Computed values

- SbF₂(OH)₃²⁻ (aq), roughly square pyramidal, singlet: B3LYP-D4/C-PCM with 12 explicit outer waters (remark: a species often fell apart among outer waters) ⟨d(Sb–F)⟩ 2.474 angstrom, average antimony–hydroxide bond distance 2.074 angstrom, no. of H-bonds donated to outer H₂O 2, count of accepted hydrogen bonds from outer-sphere water 9
- [SbF₅(OH)]− in water, singlet with an octahedral ligand arrangement: B3LYP-D4/C-PCM with 12 explicit outer waters ⟨d(Sb–F)⟩ 1.950 angstrom, average antimony–hydroxide bond distance 1.935 angstrom, no. of H-bonds donated to outer H₂O 1, count of accepted hydrogen bonds from outer-sphere water 4
- [SbF₄(OH)₂]− in water, singlet with an octahedral ligand arrangement: B3LYP-D4/C-PCM with 12 explicit outer waters ⟨d(Sb–F)⟩ 1.970 angstrom, average antimony–hydroxide bond distance 1.953 angstrom, no. of H-bonds donated to outer H₂O 2, count of accepted hydrogen bonds from outer-sphere water 6